{"compound": "gaseous GeCl3(OAc)", "system": "name: (acetato)trichlorogermane", "method": "binary-encounter-Bethe (BEB) theory on Hartree-Fock orbitals with an ωB97M-V threshold", "remark": "not checked against measurements", "electron-impact ionization rate constant (Maxwellian EEDF, T_e = 2 eV) [m³/s]": 1.7e-16, "electron-impact ionization rate constant (Maxwellian EEDF, T_e = 3 eV) [m³/s]": 1.9e-15, "electron-impact ionization rate constant (Maxwellian EEDF, T_e = 5 eV) [m³/s]": 1.6e-14, "electron-impact ionization rate constant (Maxwellian EEDF, T_e = 10 eV) [m³/s]": 1e-13}
{"compound": "gaseous Al(SiH3)Cl2", "system": "name: dichloro(silyl)aluminium", "method": "binary-encounter-Bethe (BEB) theory on Hartree-Fock orbitals with an ωB97M-V threshold", "remark": "not checked against measurements", "electron-impact ionization rate constant (Maxwellian EEDF, T_e = 2 eV) [m³/s]": 2.5e-16, "electron-impact ionization rate constant (Maxwellian EEDF, T_e = 3 eV) [m³/s]": 2.4e-15, "electron-impact ionization rate constant (Maxwellian EEDF, T_e = 5 eV) [m³/s]": 1.8e-14, "electron-impact ionization rate constant (Maxwellian EEDF, T_e = 10 eV) [m³/s]": 9.5e-14}
{"compound": "gaseous NiCl2(PH3)", "system": "name: dichloro(phosphine)nickel", "method": "binary-encounter-Bethe (BEB) theory on Hartree-Fock orbitals with an ωB97M-V threshold", "remark": "not checked against measurements; its ionization threshold is unsure; Hartree-Fock's electronic state may differ from DFT's", "electron-impact ionization rate constant (Maxwellian EEDF, T_e = 2 eV) [m³/s]": 2.7e-16, "electron-impact ionization rate constant (Maxwellian EEDF, T_e = 3 eV) [m³/s]": 2.5e-15, "electron-impact ionization rate constant (Maxwellian EEDF, T_e = 5 eV) [m³/s]": 1.7e-14, "electron-impact ionization rate constant (Maxwellian EEDF, T_e = 10 eV) [m³/s]": 9.2e-14}
{"compound": "gaseous VBr", "system": "name: vanadium monobromide", "method": "binary-encounter-Bethe (BEB) theory on Hartree-Fock orbitals with an ωB97M-V threshold", "remark": "not checked against measurements; its ionization threshold is unsure; Hartree-Fock's electronic state may differ from DFT's", "electron-impact ionization rate constant (Maxwellian EEDF, T_e = 2 eV) [m³/s]": 7.9e-16, "electron-impact ionization rate constant (Maxwellian EEDF, T_e = 3 eV) [m³/s]": 4.5e-15, "electron-impact ionization rate constant (Maxwellian EEDF, T_e = 5 eV) [m³/s]": 2.1e-14, "electron-impact ionization rate constant (Maxwellian EEDF, T_e = 10 eV) [m³/s]": 8.2e-14}
{"compound": "gaseous Ga(OiPr)", "system": "name: isopropoxogallium", "method": "binary-encounter-Bethe (BEB) theory on Hartree-Fock orbitals with an ωB97M-V threshold", "remark": "not checked against measurements", "electron-impact ionization rate constant (Maxwellian EEDF, T_e = 2 eV) [m³/s]": 3.3e-16, "electron-impact ionization rate constant (Maxwellian EEDF, T_e = 3 eV) [m³/s]": 2.5e-15, "electron-impact ionization rate constant (Maxwellian EEDF, T_e = 5 eV) [m³/s]": 1.6e-14, "electron-impact ionization rate constant (Maxwellian EEDF, T_e = 10 eV) [m³/s]": 8.3e-14}
{"compound": "gaseous RuCpH(CO)", "system": "name: carbonyl(cyclopentadienyl)hydridoruthenium", "method": "binary-encounter-Bethe (BEB) theory on Hartree-Fock orbitals with an ωB97M-V threshold", "remark": "not checked against measurements; Hartree-Fock's electronic state may differ from DFT's", "electron-impact ionization rate constant (Maxwellian EEDF, T_e = 2 eV) [m³/s]": 8e-16, "electron-impact ionization rate constant (Maxwellian EEDF, T_e = 3 eV) [m³/s]": 5e-15, "electron-impact ionization rate constant (Maxwellian EEDF, T_e = 5 eV) [m³/s]": 2.7e-14, "electron-impact ionization rate constant (Maxwellian EEDF, T_e = 10 eV) [m³/s]": 1.3e-13}
{"compound": "gaseous BCl3", "system": "name: boron trichloride", "method": "binary-encounter-Bethe (BEB) theory on Hartree-Fock orbitals with an ωB97M-V threshold", "remark": "not checked against measurements", "electron-impact ionization rate constant (Maxwellian EEDF, T_e = 2 eV) [m³/s]": 1.2e-16, "electron-impact ionization rate constant (Maxwellian EEDF, T_e = 3 eV) [m³/s]": 1.3e-15, "electron-impact ionization rate constant (Maxwellian EEDF, T_e = 5 eV) [m³/s]": 1.1e-14, "electron-impact ionization rate constant (Maxwellian EEDF, T_e = 10 eV) [m³/s]": 6.6e-14}
{"compound": "gaseous CuHCl", "system": "name: chlorohydridocopper", "method": "binary-encounter-Bethe (BEB) theory on Hartree-Fock orbitals with an ωB97M-V threshold", "remark": "not checked against measurements; Hartree-Fock's electronic state may differ from DFT's", "electron-impact ionization rate constant (Maxwellian EEDF, T_e = 2 eV) [m³/s]": 2.1e-16, "electron-impact ionization rate constant (Maxwellian EEDF, T_e = 3 eV) [m³/s]": 1.8e-15, "electron-impact ionization rate constant (Maxwellian EEDF, T_e = 5 eV) [m³/s]": 1.1e-14, "electron-impact ionization rate constant (Maxwellian EEDF, T_e = 10 eV) [m³/s]": 5.4e-14}
{"compound": "gaseous CaO", "system": "name: calcium monoxide", "method": "binary-encounter-Bethe (BEB) theory on Hartree-Fock orbitals with an ωB97M-V threshold", "remark": "not checked against measurements", "electron-impact ionization rate constant (Maxwellian EEDF, T_e = 2 eV) [m³/s]": 2e-15, "electron-impact ionization rate constant (Maxwellian EEDF, T_e = 3 eV) [m³/s]": 8.5e-15, "electron-impact ionization rate constant (Maxwellian EEDF, T_e = 5 eV) [m³/s]": 3.1e-14, "electron-impact ionization rate constant (Maxwellian EEDF, T_e = 10 eV) [m³/s]": 9.5e-14}
{"compound": "gaseous Sn(SiH3)2", "system": "name: bis(silyl)tin", "method": "binary-encounter-Bethe (BEB) theory on Hartree-Fock orbitals with an ωB97M-V threshold", "remark": "not checked against measurements", "electron-impact ionization rate constant (Maxwellian EEDF, T_e = 2 eV) [m³/s]": 1.1e-15, "electron-impact ionization rate constant (Maxwellian EEDF, T_e = 3 eV) [m³/s]": 6.3e-15, "electron-impact ionization rate constant (Maxwellian EEDF, T_e = 5 eV) [m³/s]": 3.1e-14, "electron-impact ionization rate constant (Maxwellian EEDF, T_e = 10 eV) [m³/s]": 1.3e-13}
{"compound": "gaseous GaH2(NEtMe)", "system": "name: (ethylmethylamido)dihydridogallium", "method": "binary-encounter-Bethe (BEB) theory on Hartree-Fock orbitals with an ωB97M-V threshold", "remark": "not checked against measurements", "electron-impact ionization rate constant (Maxwellian EEDF, T_e = 2 eV) [m³/s]": 4.5e-16, "electron-impact ionization rate constant (Maxwellian EEDF, T_e = 3 eV) [m³/s]": 3.1e-15, "electron-impact ionization rate constant (Maxwellian EEDF, T_e = 5 eV) [m³/s]": 1.9e-14, "electron-impact ionization rate constant (Maxwellian EEDF, T_e = 10 eV) [m³/s]": 9.7e-14}
{"compound": "gaseous FeBr", "system": "name: iron monobromide", "method": "binary-encounter-Bethe (BEB) theory on Hartree-Fock orbitals with an ωB97M-V threshold", "remark": "not checked against measurements; Hartree-Fock's electronic state may differ from DFT's; a ground state's spin is unsure", "electron-impact ionization rate constant (Maxwellian EEDF, T_e = 2 eV) [m³/s]": 6e-16, "electron-impact ionization rate constant (Maxwellian EEDF, T_e = 3 eV) [m³/s]": 3.6e-15, "electron-impact ionization rate constant (Maxwellian EEDF, T_e = 5 eV) [m³/s]": 1.8e-14, "electron-impact ionization rate constant (Maxwellian EEDF, T_e = 10 eV) [m³/s]": 7.3e-14}
{"compound": "gaseous ScI2(OH)", "system": "name: hydroxodiiodoscandium", "method": "binary-encounter-Bethe (BEB) theory on Hartree-Fock orbitals with an ωB97M-V threshold", "remark": "not checked against measurements; Hartree-Fock's electronic state may differ from DFT's", "electron-impact ionization rate constant (Maxwellian EEDF, T_e = 2 eV) [m³/s]": 7.9e-16, "electron-impact ionization rate constant (Maxwellian EEDF, T_e = 3 eV) [m³/s]": 5.7e-15, "electron-impact ionization rate constant (Maxwellian EEDF, T_e = 5 eV) [m³/s]": 3.2e-14, "electron-impact ionization rate constant (Maxwellian EEDF, T_e = 10 eV) [m³/s]": 1.4e-13}
{"compound": "gaseous Au(PMe3)", "system": "name: (trimethylphosphine)gold", "method": "binary-encounter-Bethe (BEB) theory on Hartree-Fock orbitals with an ωB97M-V threshold", "remark": "not checked against measurements; Hartree-Fock's electronic state may differ from DFT's", "electron-impact ionization rate constant (Maxwellian EEDF, T_e = 2 eV) [m³/s]": 2.2e-15, "electron-impact ionization rate constant (Maxwellian EEDF, T_e = 3 eV) [m³/s]": 8.8e-15, "electron-impact ionization rate constant (Maxwellian EEDF, T_e = 5 eV) [m³/s]": 3.6e-14, "electron-impact ionization rate constant (Maxwellian EEDF, T_e = 10 eV) [m³/s]": 1.5e-13}
{"compound": "gaseous Sn(allyl)Cl3", "system": "name: (allyl)trichlorotin", "method": "binary-encounter-Bethe (BEB) theory on Hartree-Fock orbitals with an ωB97M-V threshold", "remark": "not checked against measurements", "electron-impact ionization rate constant (Maxwellian EEDF, T_e = 2 eV) [m³/s]": 3.3e-16, "electron-impact ionization rate constant (Maxwellian EEDF, T_e = 3 eV) [m³/s]": 3.1e-15, "electron-impact ionization rate constant (Maxwellian EEDF, T_e = 5 eV) [m³/s]": 2.3e-14, "electron-impact ionization rate constant (Maxwellian EEDF, T_e = 10 eV) [m³/s]": 1.3e-13}
{"compound": "gaseous SiH2(NMe3)", "system": "name: dihydrido(trimethylamine)silicon", "method": "binary-encounter-Bethe (BEB) theory on Hartree-Fock orbitals with an ωB97M-V threshold", "remark": "not checked against measurements", "electron-impact ionization rate constant (Maxwellian EEDF, T_e = 2 eV) [m³/s]": 1.4e-15, "electron-impact ionization rate constant (Maxwellian EEDF, T_e = 3 eV) [m³/s]": 6.7e-15, "electron-impact ionization rate constant (Maxwellian EEDF, T_e = 5 eV) [m³/s]": 3e-14, "electron-impact ionization rate constant (Maxwellian EEDF, T_e = 10 eV) [m³/s]": 1.2e-13}